Calculated properties

Rh2ZnB2 (#139)
functional: linear response in PBEsol
λ_ep: 0.17